Formula & System & Theory & Remark & Cl-Mg distance in the product between the atoms that were meant to bond [Å] \\
\hline
MgF$_2$(110) & ligand transfer F* + SiCl2(CH3)2 → Cl* + SiFCl(CH3)2, which hands Cl to a top Mg atom (originally bonded to 5 F), 1.58 nm² cell & r²SCAN+rVV10 & the ligand ends on another atom & 3.78 \\